First-principles data

compound & space group & method & valence-band DOS effective mass [m0] & energy separation between the highest and second-highest valence bands at the VBM k-point [eV] & smallest energy separation to the next band among states near the valence band maximum [eV] \\
\hline
NaBa$_{2}$PuO$_{6}$ & P2$_{1}$/c & DFT (r2SCAN) & 6.99 & 0.12 & 0.01 \\